Simulation summary

compound & space group & method & remark & ΔE$_{mix}$ vs. Im-3m Ba and Im-3m Li [meV per atom] \\
\hline
BaLi3 & Fm-3m & PBE & doubtful: it includes the strain energy of another functional's geometry & 117.7 \\